{"formula": "LiFeP", "sg": "P4/nmm", "case": "at 1.5 GPa", "xc": "TPSS", "calculated bandgap energy [eV]": 0.00}